amorphous HfO2 on monolayer WSe2, O atom (bonded to 1 H at 0.97 Å and 3 Hf at 2.10 to 2.67 Å; bonded to the added H; 2.7 Å into the amorphous HfO2 from the interface) at interstitial H (charge +1; 1.7 Å into the amorphous HfO2 from the interface) in a stack by r2SCAN ΔSCF on HSE06+D3(BJ) geometries (remark: atoms' shifts narrowly missed their lab check; one small model of the interface; includes a wider rearrangement of the stack) => oxygen 1s binding energy minus its average over the interior of the amorphous HfO2 lacking the defect 1.87 eV
amorphous Ga2O3, O vacancy holding one H (charge 0; as H on metal; the missing O was bonded to 3 Ga; nearest metals Ga at 1.9 Å, Ga at 2.1 Å, Ga at 2.3 Å, Ga at 3.1 Å and Ga at 3.1 Å) by LAK on r2SCAN geometries (remark: not checked against measurements; a learned potential made the glass; this form is never the stable one in HSE06) => root-mean-square width of the entire electron spin resonance spectrum arising from indium, gallium and hydrogen hyperfine interactions 157.6 mT, rms width of the whole ESR spectrum from In, Ga and H hyperfine coupling with the dominant nucleus omitted 19.0 mT, spin participation ratio (as a fraction of a cell of about 180 atoms) 0.027
gaseous Al(OMe)2, name: dimethoxoaluminium by binary-encounter-Bethe (BEB) theory on Hartree-Fock orbitals with an ωB97M-V threshold (remark: this method missed its lab check) => maximum total electron-impact ionization cross section 11.3 Å²
grain boundary diffusion of Ni along the Σ5 (310)[001] symmetric tilt grain boundary in fcc Rh by PBEsol (remark: the same calculation in r2SCAN missed its lab check; may depend on the cell's width) => barrier to nickel migration by an interstitial or interstitialcy mechanism along [1-30] 1.19 eV
HfSi2 (Cmcm), free-standing 3.89 nm thick (010) film, 26 atomic layers, both faces Si-terminated and cut 2.10 Å above the next Hf layer, 300 K, current along [001], by projection on atomic spheres by r2SCAN => ballistic conductance projected onto layer 7 from the top (Hf), normalised to the total 5.1 %, ballistic conductance projected onto layer 8 from the top (Si), normalised to the total 1.1 %, ballistic conductance projected onto layer 9 from the top (Si), normalised to the total 1.1 %, ballistic conductance projected onto layer 10 from the top (Hf), normalised to the total 5.6 %, ballistic conductance projected onto layer 11 from the top (Si), normalised to the total 2.8 %, ballistic conductance projected onto layer 12 from the top (Hf), normalised to the total 6.0 %
reaction AlH3(N(CH3)3)* → AlH2(N(CH3)3)* + H* on Al-terminated θ-CuAl2(001) precovered with 2.2 Me-amd per nm², 1.83 nm² cell, Me-amd: N,N'-dimethylacetamidinate by optB88-vdW//rev-vdW-DF2 (remark: the same calculation in rev-vdW-DF2 missed its lab check on clean surfaces' barriers; the layer has a lower arrangement that the search missed; the layer rearranges into a higher form than its reference, and a lower one may exist; the clean surface's cell may differ in width) => ΔETS relative to the clean surface (gas-phase reference for both) 0.79 eV
AlCV2 (P6_3/mmc), vacancy-mediated In diffusion, replacing aluminum, with an aluminum-site vacancy as its partner by r2SCAN (remark: this method missed its lab check; diffusion in real samples may be far faster) => Ea for diffusion, equilibrium cv, vs. bulk Al 3.62 eV
Si(100)-(2×1), with one I on each dimer atom, etch step (*Si)2(*SiI)SiI + Cl2(g) → (*Si)2SiICl + *SiICl (Cl2 breaking the Si-Si dimer bond), 1.18 nm² cell by r2SCAN+rVV10 (remark: includes the strain of a crowded layer) => zero-point contribution to the adsorption energy of the reactant 0.01 eV, ΔZPE_rxn (separated reactants → product) 0.04 eV
gas-phase reaction Mo(CO)5(CNMe) → Mo(CO)4(CNMe) + CO, CNMe: methyl isocyanide by ωB97M-V//PBE0-D3(BJ) (remark: this method missed its lab check) => reaction free energy at 500 K and 1 bar 71 kJ mol⁻¹, reaction free energy at 700 K and 1 bar 38 kJ mol⁻¹
e + NbCl5(pyridine) → NbCl5⁻ + pyridine (dissociative attachment, gas phase), py: pyridine by r2SCAN-D4//ωB97X-D3(BJ) (remark: not checked against measurements) => thermodynamic threshold (T = 0 K) -1.86 eV
gas-phase ligand exchange between Ta(CH3)4Cl and Al(CH3)3 to form Ta(CH3)5 and Al(CH3)2Cl by ωB97X-D3(BJ) => length of the new tantalum–carbon bond in the first reaction product 2.17 angstrom, Mayer bond order (MBO) of the newly formed Ta–C bond in the first product 1.06, net atomic charge of Ta in the first product by Hirshfeld partitioning 0.73 e, length of the newly formed Al–Cl bond in the second product 2.11 angstrom, MBO of the newly formed Al–Cl bond in product 2 1.14, Hirshfeld charge on Al in the second product 0.58 e
zinc blende GaN with Be on 25% of the cation sites and Zr on 25% of the cation sites, stress-free, one quasi-random Ga24Be12Zr12N48 cell by r2SCAN+rVV10 (remark: not checked against measurements) => unit-cell edge length a 4.495 angstrom